First-principles data

the reaction CH3CH(CH3)OH* → CH3CH(CH3)O* + H* on Ir(111) precovered with 3.1 acac per nm², 1.61 nm² cell, acac: acetylacetonate by RPBE//rev-vdW-DF2 (remark: the layer has a lower arrangement that the search missed; the search may have missed a lower arrangement of the layer; the reactant is unbound in this method, so this means little) => activation barrier relative to the adsorbed reactant 1.16 eV
CH3CH2OH(ads) → CH2CH2OH(ads) + H(ads) on Ru(0001) at a C2H5 precoverage of 4.9 nm⁻², A = 1.02 nm² by RPBE//rev-vdW-DF2 (remark: the layer has a lower arrangement that the search missed; the search may have missed a lower arrangement of the layer; the reactant is unbound in this method, so this means little) => activation barrier relative to the adsorbed reactant 1.46 eV
cyclo[C(CH3)(NCH3)N(CH3)Si]* → SiN(C(CH3)(NCH3))(CH3)* on Ni(111) by optB88-vdW//rev-vdW-DF2 (remark: the same calculation in rev-vdW-DF2 missed its lab check; a bond is so stretched that an adsorbate may be little more than its pieces; the saddle has no imaginary mode on a rigid slab) => activation barrier relative to the adsorbed reactant 0.01 eV
reaction Zr(CH3O)(MeCp)2(CH3)* → Zr(CH3O)(MeCp)2(CH2)* + H* on Al-terminated D023-ZrAl3(110) by r2SCAN+rVV10//rev-vdW-DF2 (remark: the same calculation in rev-vdW-DF2 missed its lab check) => activation barrier relative to the adsorbed reactant 0.71 eV, transition-state energy referenced to the vapour-phase reactant -0.71 eV
reaction HN(CH3)2* → N(CH3)2* + H* on Al-terminated γ-TiAl(110) precovered with 17.5 Al per nm², A = 1.37 nm² by RPBE//rev-vdW-DF2 => activation barrier relative to the adsorbed reactant 0.95 eV, activation barrier for the back reaction starting from separately adsorbed products 1.09 eV, transition-state energy referenced to the vapour-phase reactant 0.49 eV, change in apparent activation energy relative to the clean surface, both measured from the gas phase -0.20 eV
decomposition of surface-bound CH3OH to surface-bound CH2OH and H on Mo(321) with 6.3 coadsorbed Br atoms per nm², A = 1.11 nm² by r2SCAN+rVV10//rev-vdW-DF2 (remark: the same calculation in rev-vdW-DF2 missed its lab check on clean surfaces' barriers; the layer rearranges into a higher form than its reference, and a lower one may exist) => activation barrier relative to the adsorbed reactant 1.15 eV, activation barrier for the back reaction starting from separately adsorbed products 1.13 eV, change in apparent activation energy relative to the clean surface, both measured from the gas phase 0.70 eV
elementary step AlI* → Al* + I* on the mixed Al/Rh-terminated RhAl(110) surface bearing 8.9 pre-adsorbed O per nm², A = 1.01 nm² by r2SCAN+rVV10//rev-vdW-DF2 (remark: the same calculation in rev-vdW-DF2 missed its lab check on clean surfaces' barriers; the surface itself rearranges; may include a further rebuilding of the surface) => activation barrier relative to the adsorbed reactant 0.89 eV, activation barrier for the back reaction starting from separately adsorbed products 1.03 eV, change in apparent activation energy relative to the clean surface, both measured from the gas phase -0.59 eV
reaction Ni(EtCp)2* → Ni(cyclo[C(CHCH3)CHCHCHCH])(EtCp)* + H* on Ni/Si-terminated NiSi(111) precovered with 2.6 Si per nm², A = 1.54 nm² by r2SCAN+rVV10//rev-vdW-DF2 (remark: the same calculation in rev-vdW-DF2 missed its lab check on clean surfaces' barriers) => activation barrier relative to the adsorbed reactant 1.15 eV, transition-state energy referenced to the vapour-phase reactant -0.61 eV
CH2C(CH)NH(ads) → CH2C(CH)N(ads) + H(ads) on Al/Cu-terminated θ-CuAl2(101) by r2SCAN+rVV10//rev-vdW-DF2 (remark: the same calculation in rev-vdW-DF2 missed its lab check; a pose that displaces a surface atom is lower) => activation barrier relative to the adsorbed reactant 1.10 eV
adsorbed CH3CHCH2 → adsorbed CH3CHCH + adsorbed H on η2-CuAl(001) with Al/Cu termination, lattice axes labelled so that b < c < a by RPBE//rev-vdW-DF2 => activation barrier relative to the adsorbed reactant 1.30 eV, transition-state energy referenced to the vapour-phase reactant 0.73 eV
dissociation of adsorbed CH3CHNCH3 into adsorbed CH3CNCH3 and H on the Co/Si-terminated CoSi2(110) surface by rev-vdW-DF2 (remark: this method missed its lab check) => activation barrier relative to the adsorbed reactant 0.36 eV, transition-state energy referenced to the vapour-phase reactant -1.30 eV
dissociation of adsorbed Al(N(CH3)2)2(EtCp) into Al(N(CH3)2)2* and EtCp* on Al/Co-terminated CoAl(110) by r2SCAN+rVV10//rev-vdW-DF2 (remark: the same calculation in rev-vdW-DF2 missed its lab check; an adsorbate's ring lies on the surface, and has nearly left its metal; the energy of spin polarization is rev-vdW-DF2's; the slab's lower magnetic state isn't used) => activation barrier relative to the adsorbed reactant 0.53 eV
the reaction Hf(NH2)I4* → Hf(NH2)I3* + I* on Hf/N-terminated HfN(100) by optB88-vdW//rev-vdW-DF2 (remark: the same calculation in rev-vdW-DF2 missed its lab check) => activation barrier relative to the adsorbed reactant 0.23 eV
SiIOH* → OH* + SiI* on Si-terminated tetragonal MoSi2(112) by optB88-vdW//rev-vdW-DF2 (remark: the same calculation in rev-vdW-DF2 missed its lab check) => activation barrier relative to the adsorbed reactant 0.40 eV
decomposition of adsorbed SiH3N(C(CH3)(NCH(CH3)2))(CH(CH3)2) to adsorbed N,N'-diisopropylacetamidinate and adsorbed SiH3 on the Ni termination of δ-Ni2Si(100) (indexed with b < a < c), iPr-amd: N,N'-diisopropylacetamidinate by optB88-vdW//rev-vdW-DF2 (remark: the same calculation in rev-vdW-DF2 missed its lab check; a lower, chelated state may have been missed; it probably has a faster way to split) => activation barrier relative to the adsorbed reactant 1.08 eV
reaction Pt(CH3)(Cp)* → Pt(Cp)* + CH3* on Pt(111) by optB88-vdW//rev-vdW-DF2 (remark: the same calculation in rev-vdW-DF2 missed its lab check; an adsorbate's ring lies on the surface, and has nearly left its metal) => activation barrier relative to the adsorbed reactant 0.64 eV
dissociation of adsorbed SiH2I2 into adsorbed SiH2I and I on the Si/Ti-terminated Ti5Si3(0001) surface by RPBE//rev-vdW-DF2 (remark: the program warned about an electronic state; an adsorbate has partly split; it probably has a faster way to split) => activation barrier relative to the adsorbed reactant 0.24 eV
the reaction BH2N(C(CH3)(NCH3))(CH3)* → Me-amd* + BH2* on Co(0001), Me-amd: N,N'-dimethylacetamidinate by r2SCAN+rVV10//rev-vdW-DF2 (remark: the same calculation in rev-vdW-DF2 missed its lab check; a lower, chelated state may have been missed) => activation barrier relative to the adsorbed reactant 1.02 eV
the reaction Mo(NH3)P(PF3)* → Mo(NH3)(PF3)* + P* on Mo/N-terminated β-Mo2N(001) by rev-vdW-DF2 (remark: this method missed its lab check) => activation barrier relative to the adsorbed reactant 0.79 eV
reaction AlH3(N(CH3)3)* → AlH3* + N(CH3)3* on Al-terminated Al3Ti(110) precovered with 17.9 Ti per nm², A = 1.4 nm² by RPBE//rev-vdW-DF2 (remark: the program warned about an electronic state; an adsorbed state may be short-lived; it may split as it lands; the surface itself rearranges; further bonds break past the saddle) => activation barrier relative to the adsorbed reactant 0.53 eV
step Si3H8* → SiH3SiH2SiH2* + H* on Cp-precovered CoSi(100) (Co/Si termination, 1.9 Cp nm⁻²), A = 1.56 nm² by rev-vdW-DF2 (remark: this method missed its lab check on clean surfaces' barriers; an adsorbate has partly split; an adsorbed state may be short-lived; it may split as it lands) => activation barrier relative to the adsorbed reactant 0.27 eV
reaction Pt(CH3)3(Cp)* → Pt(CH3)2(Cp)* + CH3* on Si-terminated PtSi(011) (axes b < a < c) precovered with 5.7 Cl per nm², A = 1.58 nm² by r2SCAN+rVV10//rev-vdW-DF2 (remark: the same calculation in rev-vdW-DF2 missed its lab check on clean surfaces' barriers; the surface itself rearranges) => activation barrier relative to the adsorbed reactant 1.07 eV, transition-state energy referenced to the vapour-phase reactant 0.58 eV
reaction AlH(CH3)2* → AlH(CH3)* + CH3* on the Al/Ni termination of NiAl(110) precovered by Cl at 7.5 per nm², A = 0.94 nm² by rev-vdW-DF2 (remark: this method missed its lab check on clean surfaces' barriers; the layer rearranges into a higher form than its reference, and a lower one may exist) => activation barrier relative to the adsorbed reactant 0.36 eV
dissociation of adsorbed SiBrN(CH3)2 into adsorbed N(CH3)2 and SiBr on the Si-terminated Mo5Si3(110) surface by optB88-vdW//rev-vdW-DF2 (remark: the same calculation in rev-vdW-DF2 missed its lab check) => activation barrier relative to the adsorbed reactant 0.93 eV
SiH2I2* → SiHI2* + H* on F-precovered, Si-terminated tetragonal WSi2(112) (14.5 F/nm²), A = 1.24 nm² by rev-vdW-DF2 (remark: this method missed its lab check on clean surfaces' barriers; the surface itself rearranges; the layer rearranges into a lower form than its reference; the layer has a lower arrangement that the search missed; counts from the reactant's rearranged layer; may include a further rebuilding of the surface; only an estimate, as no saddle converged) => activation barrier relative to the adsorbed reactant 1.58 eV
reaction TaH3(NH3)Cp2* → TaH2(NH3)Cp2* + H* on N-terminated ε-TaN(10-11) by rev-vdW-DF2 (remark: this method missed its lab check; an adsorbate's ring lies on the surface, and has nearly left its metal; a lower path, on which other bonds change too, may exist) => activation barrier relative to the adsorbed reactant 0.42 eV
the reaction Al(iPr-amd)Cl* → AlCl* + iPr-amd* on Al-terminated Ni2Al3(10-11), iPr-amd: N,N'-diisopropylacetamidinate by rev-vdW-DF2 (remark: this method missed its lab check) => activation barrier relative to the adsorbed reactant 1.16 eV
decomposition of surface-bound CH3CH2I to surface-bound CH3CHI and H on Rh(111) with 5.0 coadsorbed I atoms per nm², A = 1.01 nm² by r2SCAN+rVV10//rev-vdW-DF2 (remark: the same calculation in rev-vdW-DF2 missed its lab check on clean surfaces' barriers; the slab's lower magnetic state isn't used) => activation barrier relative to the adsorbed reactant 1.01 eV, activation barrier for the back reaction starting from separately adsorbed products 0.80 eV, transition-state energy referenced to the vapour-phase reactant 0.29 eV
elementary step SiH3CH3* → CH3* + SiH3* on the Si-terminated C54-TiSi2(111) slab bearing 8.8 Br per nm², A = 1.36 nm² by optB88-vdW//rev-vdW-DF2 (remark: the same calculation in rev-vdW-DF2 missed its lab check on clean surfaces' barriers; the surface itself rearranges; an adsorbed state may be short-lived; the layer has a lower arrangement that the search missed; the search may have missed a lower arrangement of the layer; may include a further rebuilding of the surface; the layer is metastable; only an estimate, as no saddle converged) => activation barrier relative to the adsorbed reactant 2.39 eV
NO* decomposition to N* + O* on Si-terminated HfSi(210) (axis convention b < c < a) by r2SCAN+rVV10//rev-vdW-DF2 (remark: the same calculation in rev-vdW-DF2 missed its lab check) => activation barrier relative to the adsorbed reactant 0.63 eV
the reaction C2H2* → CHC* + H* on Si-terminated ZrSi2(021) (axes c < a < b) by optB88-vdW//rev-vdW-DF2 (remark: the same calculation in rev-vdW-DF2 missed its lab check) => activation barrier relative to the adsorbed reactant 0.92 eV, transition-state energy referenced to the vapour-phase reactant -1.54 eV